Simulation summary

Q: What does DFT (PBEsol) give for Co7Au2 [P-31m]?
A: The density is 12.36 g/cm³, the mean distance to the nearest neighbour is 2.437 Å, the lattice constant a is 4.484 Å, the lattice constant c is 6.221 Å and the mean distance from the Co site to its 12 nearest neighbours is 2.560 Å.

Task: estimate the WC result for CsCl-type ScRu.
Answer: bulk modulus 160 GPa

Task: estimate the MACE-MPA-0 (machine-learned potential) result for A15 Mo3Al (uniaxial strain ∥ [111]: -2%).
Answer: volume 15 Å³/atom

Q: What does DFT-LDA give for VMn2Ge [P4/mmm] (remark: doubtful: it includes the strain energy of another functional's geometry)?
A: The formation energy is -0.3 eV/atom.

Q: What does mBEEF give for SrWO4 [P2/c] (+3% uniaxial strain along [001])?
A: The hole mass (harmonic mean over directions) is 2.118 m_e.

Task: estimate the r²SCAN-L result for Ag2SnGeSi2P6 [P1] (P1 configuration, 43% heteroatomic pairs) (remark: doubtful: it includes the strain energy of another functional's geometry).
Answer: energy relative to the P1 order with 71% unlike pairs -3.709 meV/atom

Task: estimate the r²SCAN-L result for Mg2HfTiN4 [P-1] (P-1 order) (remark: doubtful: it includes the strain energy of another functional's geometry).
Answer: energy relative to the P2/m order -3.775 meV/atom

Q: What does HSE06 hybrid DFT give for Tl2Pd3Se4 [Fmmm]?
A: The calculated band gap is 0.6 eV.

Q: What does PET-OMat-S (machine-learned potential) give for CdBeZn2S4 [I-42m]?
A: The shear modulus (Hill average) is 33.75 GPa, the Young's modulus (Hill average) is 87.16 GPa, the elastic constant C11 is 102.5 GPa, the elastic constant C12 is 56.53 GPa, the elastic constant C13 is 54.45 GPa and the elastic constant C33 is 91.48 GPa.

Q: What does WC give for VNi [P4/mmm]?
A: The volume is 12 Å³/atom.

Q: What does revTPSS give for Hf4MnFe3 [P4/mmm] (under 4 GPa pressure)?
A: The density of states within about 0.2 eV of the Fermi level is 0.472 states/eV per atom, the spin polarisation near the Fermi level is -32.84 % and the largest spin moment on one atom is 0.371 μB.

Task: estimate the PET-OMAD-S (machine-learned potential) result for Sc4SbS2 [Cmcm] (biaxially strained by -4.5% in the (001) plane, cell otherwise fixed).
Answer: energy relative to the unstrained cell 54.78 meV/atom and mean in-plane stress, positive in tension -10.85 GPa

Task: estimate the r2SCAN meta-GGA result for AmBi [R-3m].
Answer: net magnetic moment 0.0 μB/atom

Q: What does rev-vdW-DF2 give for TiMnTe4 [P-3m1] ((0001) in-plane biaxial strain of +3%)?
A: The lattice constant a is 3.877 Å, the lattice constant c is 12.21 Å, the density is 6.404 g/cm³, the mean distance to the nearest neighbour is 2.735 Å, the shortest distance from Ti to its first shell of neighbours is 2.790 Å and the longest distance from Ti to its first shell of neighbours is 2.790 Å.

Q: What does DFT (PBEsol) give for Ag2SnS2Te [Cmc21] (uniaxial strain ∥ [100]: +1%)?
A: The volume is 26 Å³/atom.

Task: estimate the DFT (PBEsol) result for CsRbWO4 [I-4].
Answer: calculated band gap 4.4 eV

Task: estimate the r2SCAN meta-GGA result for V2WMn2 [R-3m].
Answer: density of states within about 0.2 eV of the Fermi level 0.818 states/eV per atom, shear modulus (Hill average) 116.5 GPa, Young's modulus (Hill average) 303.8 GPa, elastic constant C11 406.2 GPa, elastic constant C12 168.6 GPa and elastic constant C13 195.6 GPa

Task: estimate the HSE06 hybrid DFT result for Ga2Al2SbAs3 [P3m1].
Answer: calculated band gap 0.8 eV

Task: estimate the r2SCAN meta-GGA result for Ba4Sr3MgGe4 [Pm] (biaxially strained by +2.25% in the (001) plane, cell otherwise fixed).
Answer: mean in-plane stress, positive in tension 1.387 GPa

Q: What does DFT (PBEsol) give for LaVS4 [I41/a]?
A: The bulk modulus is 67 GPa.

Task: estimate the mBEEF result for Nb4W2Mo3 [P-3m1] ((0001) in-plane biaxial strain of +0.5%) (remark: doubtful).
Answer: density of states within about 0.2 eV of the Fermi level 0.561 states/eV per atom

Task: estimate the vdW-DF-C09 result for BaAgAl2 [R-3m] (on the lattice of BaAgZn2).
Answer: density of states within about 0.2 eV of the Fermi level 0.847 states/eV per atom and mean Fermi velocity 3.556 10⁵ m/s

Task: estimate the DFT (PBEsol) result for Sr2ZrPbO6 [C2/m].
Answer: shear modulus (Hill average) 65.82 GPa, Young's modulus (Hill average) 170.9 GPa, Poisson's ratio (Hill average) 0.298, longitudinal speed of sound in a polycrystal 5.855 km/s and transverse speed of sound in a polycrystal 3.139 km/s

Task: estimate the HSE06 hybrid DFT result for ordered Ge0.125Si0.875 [R-3m] ((0001) in-plane biaxial strain of +0.8%).
Answer: volume 22 Å³/atom